Calculated properties

## cubic Ca3N2
r2SCAN results
n(N 2p) per atom summed over filled states: 4.9
mean energy of the filled nitrogen 2p states measured from the valence band edge: -0.57 eV

## AuSc4CSb [Cmcm, orthorhombic]
r2SCAN results
n(Sb 5s) per atom summed over filled states: 1.6
occupied Sb 5s band center relative to the Fermi level: -9.93 eV
n(Sb 5p) per atom summed over filled states: 4.1
occupied Sb 5p band center relative to the Fermi level: -3.07 eV

## WMo2Te2Se2S2 [P3m1]
r²SCAN+rVV10 results
n(Te 5p) per atom summed over filled states: 4.0
occupied Te 5p band center relative to the Fermi level: -3.45 eV
n(Se 4p) per atom summed over filled states: 4.2
occupied Se 4p band center relative to the Fermi level: -3.95 eV
n(S 3p) per atom summed over filled states: 4.3
occupied S 3p band center relative to the Fermi level: -4.79 eV

## Al3CuTi4 [Pmma, orthorhombic]
r2SCAN results
n(Ti 3d) per atom summed over filled states: 3.0
occupied Ti 3d band center relative to the Fermi level: -1.63 eV
n(Cu 3d) per atom summed over filled states: 9.6
occupied Cu 3d band center relative to the Fermi level: -3.33 eV
n(Al 3p) per atom summed over filled states: 2.5
occupied Al 3p band center relative to the Fermi level: -3.05 eV

## Ni7Sc [P-6m2, hexagonal]
r2SCAN results
n(Sc 3d) per atom summed over filled states: 2.1
occupied Sc 3d band center relative to the Fermi level: -2.88 eV
n(Ni 3d) per atom summed over filled states: 8.8
occupied Ni 3d band center relative to the Fermi level: -2.16 eV

## V2PtBaO8 [P-3, trigonal]
r2SCAN results
n(Ba 5p) per atom summed over filled states: 5.9
mean energy of the filled barium 5p states measured from the valence band edge: -10.77 eV
n(Pt 5d) per atom summed over filled states: 7.4
mean energy of the filled platinum 5d states measured from the valence band edge: -3.58 eV
n(V 3d) per atom summed over filled states: 3.0
mean energy of the filled vanadium 3d states measured from the valence band edge: -3.43 eV

## MnGeS3O12 [R3c, rhombohedral]
r²SCAN+U results
n(S 3p) per atom summed over filled states: 1.2
mean energy of the filled sulfur 3p states measured from the valence band edge: -7.22 eV
n(O 2p) per atom summed over filled states: 4.8
mean energy of the filled oxygen 2p states measured from the valence band edge: -3.95 eV

## C18H36N8O8S2 [P-1, triclinic]
r²SCAN+rVV10 results
n(N 2p) per atom summed over filled states: 3.9
mean energy of the filled nitrogen 2p states measured from the valence band edge: -5.68 eV
n(S 3p) per atom summed over filled states: 4.4
mean energy of the filled sulfur 3p states measured from the valence band edge: -1.17 eV